When the band of the antisymmetric Hf-Cl stretch of Cl bonded to Hf (the higher in wavenumber of 2 such; one mode per cell) at the reacting site after the step Hf-O-H* + HfCl4 → Hf-O-HfCl3* + HCl (earlier: HfCl4 binds at O-H and loses Cl as HCl, then H2O replaces the grafted group's Cl with OH, releasing HCl (three times)) on Q³ α-cristobalite SiO$_2$(101) surface (4.9 SiOH nm⁻²) (computational cell 1.6 nm² in area) is calculated with r2SCAN+rVV10 (remark: the product may have lower forms; less sure, as it couples to atoms that were held), the participation of the named motion in the band is 78 %. We ran harmonic transition-state theory on RPBE//rev-vdW-DF2 on the reaction Al(Me-amd)(CH3)* → Al(Me-amd)* + CH3* on Al-terminated θ-CuAl2(001) (Me-amd: N,N'-dimethylacetamidinate) (remark: the barrier may be too low, as DFT didn't follow the whole path) and found that its log10 of the forward rate coefficient in s⁻¹ at 200 °C is 7.4, its log10 of the forward rate coefficient in s⁻¹ at 300 °C is 8.9, its log10 of the forward rate coefficient in s⁻¹ at 400 °C is 9.9 and its log10 of the backward rate constant in site⁻¹ s⁻¹ at 300 °C and unit coverages is 12.3. When C$_2$H$_6$(a) → 2 CH$_3$(a) over Ir(111) is calculated with harmonic transition-state theory on rev-vdW-DF2 (remark: this method missed its lab check on barriers; only an estimate, as no saddle converged), the log10 of the forward rate coefficient in s⁻¹ at 200 °C is -7.5, the log10 of the forward rate coefficient in s⁻¹ at 300 °C is -4.4, the log10 of the forward rate coefficient in s⁻¹ at 400 °C is -2.2, the log10 of the backward rate constant in site⁻¹ s⁻¹ at 300 °C and unit coverages is -4.6 and the log10 of the reaction probability per gas-surface collision at 300 °C is -16.3. We ran DD-r2SCAN on a N dopant on an O site in monoclinic hafnium dioxide (No. 14) (O site, CN = 3 (Hf), d$_{avg}$ = 2.08 Å, M = 1 μB (q = +4), 0 μB (q = +3), metastable at q = +4) (remark: it has rearranged away from the named sites; one charge is never the lowest (negative U)) and found that its mass-weighted lattice relaxation ΔQ between the +4 and +3 charge states is 2.84 amu^½ Å and its largest single-atom relaxation between charge states +4 and +3 is 0.16 angstrom.